[PBE0-D3(BJ) on r2SCAN+rVV10 geometries] a-GeS2, reaction S-S + HBr → S-Br + H-S of one molecule with one S-S bond, at one 2.06 Å bond picked for a low transition state, with the attacked S bonded to 1 S and 1 Ge, and the leaving S to 2 S at an angle of 107° to the bond (remark: the same calculation in r2SCAN+rVV10 missed its lab check on reaction energies; a learned potential made the glass): energy of reaction from the separated gas molecule and glass, negative when energetically favored = 0.64 eV
[RPBE//rev-vdW-DF2] breakdown of CH3C already adsorbed on iridium (100) into CH3* and adsorbed C (remark: not checked against measurements): reaction energy at infinite separation of the adsorbed species = 0.52 eV
[optB88-vdW//rev-vdW-DF2] Al(C2H5)Br2* splitting into AlBr2* and C2H5* on the (110) facet of D0₂₃-ZrAl3, Al-terminated (remark: this method puts whole depositions too far uphill): reaction energy at infinite separation of the adsorbed species = 0.25 eV
[r2SCAN on r2SCAN+rVV10 geometries] amorphous Si4O5N2, reaction Si-N + H2 → Si-H + H-N of one molecule with one Si-N bond, mean over 3 typical bonds (remark: the same calculation in r2SCAN+rVV10 missed its lab check on reaction energies; a learned potential made the glass; at some sites the attacked bond doesn't fully break): energy of reaction from the separated gas molecule and glass, negative when energetically favored = 1.52 eV
[r2SCAN on r2SCAN+rVV10 geometries] a-Ta3N5, reaction Ta-N + NH3 → Ta-NH2 + H-N of one molecule with one Ta-N bond, one typical site with d(Ta–N) = 2.08 Å, CN(attacked Ta) = 6 N, CN(leaving N) = 4 Ta, ∠Ta–N–Ta = 99°, 103° and 110° to this bond (remark: the same calculation in r2SCAN+rVV10 missed its lab check on reaction energies; a learned potential made the glass; other bonds change too; the search is unsure in glasses with a metal; the molecule splits at another bond first; the attacked bond doesn't fully break; the search may have missed a lower form): energy of reaction from the separated gas molecule and glass, negative when energetically favored = 1.93 eV
[RPBE//rev-vdW-DF2] the reaction Ti(CH3NCH2)(N(CH3)2)3* → Ti(N(CH3)2)3* + CH3NCH2* on Si/Ti-terminated C54-TiSi2(131) (axes a < b < c) (remark: this method puts whole depositions too far uphill): reaction energy at infinite separation of the adsorbed species = -1.54 eV
[rev-vdW-DF2//r2SCAN+rVV10] hydroxylated HfO2(001) of the monoclinic phase, with 7.6 bridging OH groups per nm², reaction O-H* + O-SiH3* → (O)2SiH2* + H2 (later ligand exchange; following O-H* + SiH3(NiPr2) → O-SiH3* + HNiPr2; the grafted Si is bonded to one O of the surface), 1.06 nm² supercell (remark: not checked against measurements): reaction energy to separated products at the most favourable site found = -0.63 eV
[RPBE//rev-vdW-DF2] reaction HfH(cyclo[CCHCHCHCH])(Cp)* → HfH(cyclo[CCHCHCHCH])* + (Cp)* on Hf/N-terminated HfN(100) (remark: this method puts whole depositions too far uphill): reaction energy at infinite separation of the adsorbed species = 0.55 eV
[RPBE//rev-vdW-DF2] the reaction CH3CH2OH* → CH2CH2OH* + H* on Rh(111) precovered with 3.0 CH2CHCH2 per nm², 1.01 nm² cell (remark: not checked against measurements): reaction energy at infinite separation of the adsorbed species = 0.73 eV
[ωB97M-V//r2SCAN+rVV10] fivefold-coordinated site on GaF3(01-12), ligand transfer F* + GeCl4 → Cl* + GeFCl3, which hands Cl to a top Ga atom (originally bonded to 5 F), 2.01 nm² surface cell (remark: not checked against measurements; the ligand ends on another atom): ΔE_r from the lowest-energy bound state found to the separated products = 1.24 eV
[RPBE//rev-vdW-DF2] reaction Al(CH3)2(Cp)* → Al(CH3)2* + (Cp)* on Al/Cu-terminated η2-CuAl(001) (axes b < c < a) (remark: this method puts whole depositions too far uphill): reaction energy at infinite separation of the adsorbed species = -0.23 eV
[r2SCAN on r2SCAN+rVV10 geometries] hydrogenated amorphous silicon carbide (SiC:H) with 42% H (modelled as Si40C44H60), reaction Si-Si + CH3OH → Si-OCH3 + H-Si of one molecule with one Si-Si bond, at one 2.4 Å bond picked for a low transition state and for a low product, with the attacked Si bonded to 3 C and 1 Si, and the leaving Si to 3 C and 1 Si at angles of 96°, 101° and 118° to the bond (remark: the same calculation in r2SCAN+rVV10 missed its lab check on reaction energies; the glass is a bond-switching model): energy of reaction from the separated gas molecule and glass, negative when energetically favored = -0.01 eV
[rev-vdW-DF2//r2SCAN+rVV10] otherwise clean GaP(110), reaction SH* → S* + H* (decomposition of an adsorbed fragment; the group's H moves to a surface P atom that is three or more bonds from its site, and its S atom bonds to a surface Ga atom that is two bonds from its site) at two bonded surface atoms (Ga-SH and P-H), 1.25 nm² cell (remark: not checked against measurements): reaction energy = 0.59 eV, reaction energy (to the product, at the best site found) = 0.33 eV
[RPBE//r2SCAN+rVV10] hydroxylated hexagonal La2O3(0001) surface with 10.0 OH/nm², reaction O-H* + O-AlMe2* → (O)2AlMe* + CH4 (later ligand exchange; following O-H* + AlMe3 → O-AlMe2* + CH4; the grafted Al is bonded to one O and one OH of the surface), 1.20 nm² surface cell (remark: not checked against measurements; may be largely strain; other bonds change too): energy of reaction to the separated products = -0.58 eV, ΔE_rxn (adsorbed products, before desorption) = -0.32 eV, energy required to desorb the gaseous product = -0.26 eV
[RPBE//rev-vdW-DF2] Al(CH2CHCH2)(C2H5)* → Al(C2H5)* + CH2CHCH2* on Al-terminated Ni2Al3(10-11) (remark: this method puts whole depositions too far uphill): reaction energy at infinite separation of the adsorbed species = -0.71 eV
[rev-vdW-DF2] SiHF3* → SiHF2* + F* on the Mo/Si-terminated (110) surface of tetragonal MoSi2 (remark: not checked against measurements): reaction energy at infinite separation of the adsorbed species = 0.48 eV